carbon–gallium neutral-atom pair in isolation, lowest electronic state found, head-on collision, by centre-of-mass energy | scalar-relativistic Hartree-Fock (remark: not checked against measurements) | distance of closest approach at 1 eV: 1.520 angstrom | distance of closest approach at 3 eV: 1.437 angstrom | distance of closest approach at 10 eV: 1.247 angstrom | distance of closest approach at 30 eV: 1.014 angstrom | distance of closest approach at 100 eV: 0.743 angstrom | distance of closest approach at 300 eV: 0.542 angstrom
arsenic–strontium neutral-atom pair in isolation, lowest electronic state found, head-on collision, by centre-of-mass energy | scalar-relativistic MP2 (remark: not checked against measurements) | distance of closest approach at 1 eV: 2.184 angstrom | distance of closest approach at 3 eV: 1.990 angstrom | distance of closest approach at 10 eV: 1.715 angstrom | distance of closest approach at 30 eV: 1.423 angstrom | distance of closest approach at 100 eV: 1.118 angstrom | distance of closest approach at 300 eV: 0.850 angstrom
vanadium–gold neutral-atom pair in isolation, lowest electronic state found, head-on collision, by centre-of-mass energy | scalar-relativistic Hartree-Fock (remark: not checked against measurements) | distance of closest approach at 1 eV: 2.050 angstrom | distance of closest approach at 3 eV: 1.923 angstrom | distance of closest approach at 10 eV: 1.670 angstrom | distance of closest approach at 30 eV: 1.396 angstrom | distance of closest approach at 100 eV: 1.104 angstrom | distance of closest approach at 300 eV: 0.868 angstrom
manganese–tungsten neutral-atom pair in isolation, lowest electronic state found, head-on collision, by centre-of-mass energy | scalar-relativistic MP2 (remark: not checked against measurements; lacks spin-orbit coupling, which matters here) | distance of closest approach at 100 eV: 1.027 angstrom